Computed values

When Ag₈MnSn₃Te₄S₈ (Fmm2) is calculated with r2SCAN+rVV10, the E_form is -0.24 eV atom⁻¹.
When Sc₃AlSi₂ (Immm) is calculated with r2SCAN+rVV10, the E_form is -0.74 eV atom⁻¹.
We ran DFT (r2SCAN) on Sc₂TiRh₅B₂ (P4/mbm) and found that its E_form is -0.94 eV atom⁻¹.
We ran r2SCAN+rVV10 on Pb₂GeTeSe₂ (P3m1) and found that its E_form is -0.43 eV atom⁻¹.
When Ag₂CdAlTe₄ (I4̄2m) (non-spin-polarized) is calculated with r2SCAN+rVV10, the E_form is -0.29 eV atom⁻¹.
We ran DFT (r2SCAN) on Li2Cu4S3 (C2/m) and found that its E_form is -0.63 eV atom⁻¹.
We ran DFT (r2SCAN) on Cu3Au-type CrPt₃ and found that its E_form is -0.34 eV atom⁻¹.
We ran DFT (r2SCAN) on La₃Co₂Al₃ (C2/m) and found that its E_form is -0.34 eV atom⁻¹.